At the DD-r2SCANH level, Cs2RbRhCl6 in Fm-3m ([110], [001] shear strain component = +1.5%) shows a calculated band gap of 5.50 eV.
According to PBEsol+SOC, MnNi2Zn4 in R-3m has a calculated band gap of 0.00 eV.
According to evGW0@r2SCAN, ordered Pb2CdS1.5Se1.5 in C2/m (uniaxial strain ε = +2.25% along [010]) has a calculated band gap of 0.92 eV.
At the CAM-B3LYP level, LuO2 in C2/m shows a calculated band gap of 9.12 eV.
According to N12, tiemannite (mercury selenide) (uniaxial strain ε = -1.5% along [111]) has a calculated band gap of 0.00 eV. Experiment gives unstrained HgSe (F-43m) a band gap of 0.0 eV (zero-gap material).
According to hybrid DFT (HSE06), Mg2LaNbO6 in R3 has a calculated band gap of 5.29 eV.
At the GW (G₀W₀@HSE06) level, Li2H6PtO6 in P-3 (-2.25% biaxial (0001) strain at constant perpendicular cell length) shows a calculated band gap of 6.11 eV.
At the vdW-DF level, LaAuSn in P6_3mc (+2% equibiaxial strain in (0001)) shows a calculated band gap of 0.00 eV.